orthorhombic PbRuS4 (Cmmm) by DFT (PBEsol) → crystallographic density Dx 5.648 g/cc, average distance from each atom to its closest neighbor 2.387 Å, unit-cell parameter a 8.137 Å, b lattice parameter 8.193 Å, lattice parameter c 3.850 Å, average distance from the Pb site to its 6 nearest neighbors 2.644 Å